r²SCAN+rVV10 predicts that a polar o-phase (Pca21) ZrO$_2$ (101) film with 8 layers of metal ions and vacuum on both sides (c as the polar axis, biaxial strain of -1.5%, no adsorbates, positive and negative faces defined by the unrelaxed slab's polarization) (remark: not checked against measurements; the film left that phase as it relaxed, and what it became depends on the search) has a surface excess stress per side of the slab, parallel to the 4.99 Å cell axis (negative if compressive) of -3.13 N/m, an excess in-plane normal force per unit width per face perpendicular to the 4.99 Å cell edge (positive in tension) of 9.07 N/m and an excess shear stress abs(σ$_{12}$) per slab surface (axis 1 along the 4.99 Å lattice vector) of 0.04 N/m.